Calculated properties

r²SCAN gives Ba3Rh7Zn2 [R-3m] an energy above the ground-state hull of 23 meV per atom.